First-principles data

Mg2YAs2 [P-3m1], (11-20) surface, 10.7 Å film | DFT (PBEsol) | electronic density of states near the Fermi level (within about 0.2 eV) 0.430 states/eV per atom
KRb3AuBr2Cl [Pm] | r2SCAN meta-GGA | average distance d_avg from Rb to the 6 nearest atoms 3.412 Å | average distance d_avg from K to the 6 nearest atoms 3.338 Å
Fe5Al3B2 [P4/mbm], neutral vacancy on the aluminum sublattice (15-fold site), 40-atom host supercell | HSE06 hybrid DFT (remark: doubtful) | total spin magnetic moment of the cell 43.46 Bohr magnetons
Ir2Co2NiAl5, (110) thin film, ~8 Å slab cut parallel to the {101} planes of the tetragonal parent structure | DFT (PBEsol) | electron work function 4.48 eV